First-principles data

r²SCAN+rVV10 predicts that Si on the C site (SiC) (site 4 of 4) in triclinic ordered TiTa$_{0.75}$Nb$_{0.25}$C$_{2}$ (P$\bar{1}$) (substituted fraction x = 1/16) has a density of states within about 0.4 eV of the Fermi level of 0.305 states/eV per atom.

PBEsol+SOC predicts that the (110) surface of monoclinic manganese(II) pyroarsenate (Mn$_{2}$As$_{2}$O$_{7}$) (C2/m) (5.2 Å thick layer) (remark: not the ground state; doubtful: it includes the strain energy of another functional's geometry) has a surface energy of 0.54 J/m².

HISS predicts that the (110) surface of orthorhombic Zr$_{3}$CAs (Cmcm) (6.6 Å thick layer) (remark: doubtful: it includes the strain energy of another functional's geometry) has a surface energy of 2.33 J/m².

SevenNet-0 (machine-learned potential) predicts that Cl on the O site (ClO) in rhombohedral HfZr$_{3}$O (R$\bar{3}$m) (substituted fraction x = 1/7) has a substitution energy of 4.30 eV.

TASK gives P on the vanadium site (P$_{\mathrm{V}}$) in tetragonal zircon BVO (doped with 25% phosphorus) a computed widest gap near the Fermi level of 3.538 eV and a computed gap between filled and empty levels of 3.538 eV.

HSE12s predicts that a (001)-oriented film of ferrous fluoride (FeF$_{2}$) (with a thickness of about 10 Å) (remark: not the ground state; doubtful: this k-mesh is coarse for a metal) has an ionization energy of 6.79 eV.

PBEsol+DMFT gives a (100)-oriented film of Ta$_{2}$WB$_{2}$ (around 12 Å in thickness, indices relative to the ordered structure's axes, outermost Ta exchanged for Nb) a largest lasting moment of a d shell in the paramagnet of 0.078 μB, a largest instantaneous moment of a d shell of 1.699 μB and a mass enhancement of the quasiparticles of 1.025.

mBEEF predicts that the (10$\bar{1}$0) surface of trigonal Mg$_{4}$Rh$_{2}$Ag$_{3}$ (P$\bar{3}$m1) (15.4 Å thick layer) has a work function of 4.01 eV.

GGA-PBEsol gives vanadium on the Ni site in rhombohedral LaNiO$_{3}$ (R$\bar{3}$c) (substituted fraction x = 1/8) (remark: doubtful) a density of states within about 0.4 eV of the Fermi level of 0.317 states/eV per atom.

HSE06 hybrid DFT gives a neutral Na vacancy in NaZnP (P63/mmc) (24-atom cell, from the pure elements) (remark: doubtful: it includes the strain energy of another functional's geometry) a formation energy of 2.26 eV.

r²SCAN+SOC gives Pb on the Na site (PbNa) in rhombohedral KNa$_{2}$Au$_{3}$As$_{2}$ (R$\bar{3}$m) (substituted fraction x = 1/8) a substitution energy of 1.78 eV.

mTASK gives the (100) surface of tetragonal SrCuPtGe$_{2}$ (I$\bar{4}$m2) (12.9 Å thick layer) a density of states within about 0.2 eV of the Fermi level of 0.361 states/eV per atom.

r2SCAN meta-GGA gives Co on the Ni site (CoNi) in tetragonal Ru$_{2}$PtNiAl$_{4}$ (P4/mmm) (substituted fraction x = 1/4) a density of states within about 0.4 eV of the Fermi level of 0.288 states/eV per atom, a spin polarisation near the Fermi level of 0.05 %, a net spin moment of the cell of 0.932 μB and a largest spin moment on one atom of 1.116 μB.

rVV10 predicts that a neutral Mo-on-Te antisite (MoTe) (site 4 of 6) in trigonal TiMo$_{3}$S$_{2}$Te$_{6}$ (P3m1) (36-atom supercell, referenced to the pure elements) has a formation energy of 3.77 eV.

GGA-PBEsol gives a neutral Te vacancy (3-fold site) in Ga5As3Te3 (Pmm2) (66-atom cell) a density of states within about 0.4 eV of the Fermi level of 0.099 states/eV per atom.

GGA-PBEsol predicts that Cd substituting for Au in Ba2AuZn3 (Fmmm) (1 in 4) has a substitution energy of 0.89 eV.

HSE06 hybrid DFT predicts that Sc substituting for V (12-fold site) in V3B2 (P4/mbm) (1 in 18) has a density of states within about 0.4 eV of the Fermi level of 0.333 states/eV per atom.

HSE06 hybrid DFT predicts that a neutral Pd vacancy defect (VPd) (6-fold site) in trigonal Pd$_{2}$AgS$_{3}$ (P$\bar{3}$m1) (cell size N$_{atoms}$ = 36) has a computed widest gap near the Fermi level of 0.910 eV and a computed gap between filled and empty levels of 0.000 eV.

GGA-PBEsol predicts that a neutral Ba vacancy defect (VBa) in monoclinic BaPdBiSb (P2$_{1}$/m) (cell size N$_{atoms}$ = 32) has a density of states within about 0.4 eV of the Fermi level of 0.420 states/eV per atom.

r2SCAN meta-GGA predicts that the (110) surface of beta-cristobalite-type GeO2 (I-42d) (5.4 Å film) has a computed smallest direct gap of 2.962 eV. Experiment gives bulk GeO2 (rutile, P42/mnm) a band gap of 4.68 eV.

PET-MAD-S 1.6 (machine-learned potential) gives tetragonal Mg$_{3}$Y$_{2}$ (P4/mmm) an elastic constant C44 of 37.14 GPa, a Poisson's ratio (Hill average) of 0.272, a longitudinal speed of sound in a polycrystal of 4.683 km/s, a transverse speed of sound in a polycrystal of 2.620 km/s and an elastic Debye temperature of 290.0 K.

HSE06 hybrid DFT predicts that Mg substituting for La in LaCuO3 (R-3c) (12.5% Mg) (remark: doubtful) has a density of states within about 0.4 eV of the Fermi level of 0.163 states/eV per atom.

WC predicts that the (010) surface of AgCdGaTe3 (Cm) (6.7 Å film) has an ionization energy of 5.04 eV.

r²SCAN+SOC predicts that the (100) surface of tetragonal MgAuZn$_{2}$ (I$\bar{4}$m2) (6.1 Å thick layer) (remark: doubtful: it includes the strain energy of another functional's geometry) has a surface energy of 1.03 J/m².